formula & space group & method & remark & alloy formation energy referenced to the Fm$\bar{3}$m phases of rhodium and platinum [meV/atom] \\
\hline
Pt$_3$Rh$_5$ & I4/mmm & DFT (PBEsol) & doubtful & -15.73 \\